With r2SCAN meta-GGA, we obtain for Ti_Bi in Li₂YBiTe₄ [No. 10] (site fraction 1/4) a lattice constant a of 7.506 Å, a lattice constant b of 4.344 Å, a lattice constant c of 7.526 Å, a mean distance from the doped site to its 6 nearest neighbours of 2.913 Å and a change in volume per atom of -2.208 %. With revPBE0, we obtain for neutral V_Te (site 4 of 6) in HgZn₂Te₃ [No. 8] (supercell of 36 atoms) a theoretical widest gap near the Fermi level of 2.455 eV and a theoretical gap between filled and empty levels of 2.455 eV. Calculations on the (010) surface of TiCu3O4 [Cm] (7.3 Å film) with HISS yield a work function of 6.29 eV. Calculations on W₄Mn [No. 87] with HSE06 hybrid DFT yield a theoretical band gap of 0.00 eV. With GGA-PBEsol, we obtain for Zn_Cu in Sr₂Cu₂SSeF₂ [No. 99] (site fraction 1/8) a substitution energy of 1.20 eV. Calculations on the (101) surface plane of Ti₄CoPd [No. 123] (slab thickness = 11.4 Å) with GGA-PBEsol yield a work function of 3.35 eV. With r2SCAN meta-GGA, we obtain for the (110) surface of NiAlP [F-43m] (11.5 Å film) a mean distance to the nearest neighbour of 2.312 Å, a distance between the film's outermost nuclei of 9.760 Å and a shortest distance between two atoms of 2.259 Å. Calculations on SrCaAuAg [F-43m] with MACE-MPA-0 (machine-learned potential) yield a shear modulus (Hill average) of 13.63 GPa, a Young's modulus (Hill average) of 35.90 GPa, an elastic constant C11 of 54.71 GPa, an elastic constant C12 of 21.64 GPa, an elastic constant C44 of 11.98 GPa and a Poisson's ratio (Hill average) of 0.317. With HSE06 hybrid DFT, we obtain for CdZnTe₂ [No. 26] a lattice constant a of 4.466 Å, a lattice constant b of 7.788 Å, a lattice constant c of 7.366 Å, a density of 5.614 g/cm³, a mean distance to the nearest neighbour of 2.706 Å and a shortest distance between two atoms of 2.660 Å. Calculations on the (11-20) surface plane of SrRuFeO₆ [No. 149] (slab thickness = 7.6 Å) with GGA-PBEsol (remark: doubtful) yield an electron affinity of 5.76 eV. Calculations on the (110) surface plane of Co₂ZnGe [No. 123] (slab thickness = 4.0 Å) with HISS yield a theoretical band gap of 0.00 eV. With r2SCAN meta-GGA, we obtain for neutral Fᵢ in zinc titanium nitride (ZnTiN₂) [No. 122] (40-atom supercell, referenced to the pure elements) a formation energy of 0.04 eV.